Compound, Functional, Result
"junction between Si0.5625Ge0.34375Sn0.09375 and Si, (001) orientation, at the in-plane lattice constant of Si0.75Ge0.25", HSE06 + SOC, conduction band offset ΔE_c (positive if lower in Si0.5625Ge0.34375Sn0.09375) -0.253 eV; valence band offset ΔE_v (positive if lower in Si) 0.543 eV; calculated band gap E_g of Si0.5625Ge0.34375Sn0.09375 0.671 eV; calculated band gap E_g of Si 0.961 eV
"cubic BaSnO3 (100) with a tetragonal TiAl (001) overlayer, lattice match 3", r2SCAN+rVV10, minimum interfacial distance 2.02 angstrom; interfacial dipole shift 1.08 eV